Simulation summary

HgCd2S2Se (space group R3m) by mBJ => calculated energy band gap 1.21 eV
MgAuSb (space group #194) by hybrid DFT (HSE06) => calculated energy band gap 0.00 eV
TaNbS4 (space group #164) by HSE12s => calculated energy band gap 0.00 eV
Na2Li4UO6 (space group #164) by hybrid DFT (HSE06) => calculated energy band gap 3.95 eV
Cs3KPd2H4 (space group #38), lattice fixed to that of Cs3RbPd2H4 by hybrid DFT (HSE06) => calculated energy band gap 1.72 eV
La2SiBr2 (space group #164) by MVS => calculated energy band gap 0.58 eV
Ti2WCu6 (space group #191), under 4.5 GPa pressure by LDA (VWN) => calculated energy band gap 0.00 eV
PtNi3S6 (space group #146) by M06-SX => calculated energy band gap 0.00 eV
CaPbTl2Se2Br2 (space group R3m) by PBE0 => calculated energy band gap 2.28 eV
LaSc3As4 (space group #65), lattice fixed to that of LaY3As4 by hybrid DFT (HSE06) => calculated energy band gap 0.00 eV
PuPd2Si2 (space group #139) by DFT (r2SCAN) => calculated energy band gap 0.00 eV
ZnSiSbAs (space group #24) by DFT (PBEsol) => calculated energy band gap 0.29 eV
BiAsO4 (space group #141) by LC-ωPBE => calculated energy band gap 10.00 eV
CuLi2InF6 (space group #146) by hybrid DFT (HSE06) => calculated energy band gap 2.12 eV
CO2 (space group #60), under 4.5 GPa pressure by HSE06+D3 => calculated energy band gap 8.61 eV
α-WCl6 by r²SCAN+D3(BJ) => calculated energy band gap 1.90 eV